We ran HSE06 hybrid DFT on a palladium dopant on a silicon site in β-Si3N4 (charge -2, spin 1, about Cs symmetry, nucleus: Pd with 4 N at 2.03 to 2.06 Å, part of the defect and with the most spin) (remark: transition-metal guests' couplings missed their lab check; the orbital term is left out, and may be large) and found that its smallest principal ¹⁰⁵Pd hyperfine interaction constant by absolute value is 29.9 MHz, its intermediate-magnitude principal value of the ¹⁰⁵Pd hyperfine tensor is 58.9 MHz, its palladium-105 principal hyperfine constant largest in magnitude is 66.7 MHz and its A_iso,cp(¹⁰⁵Pd) is 20.5 MHz.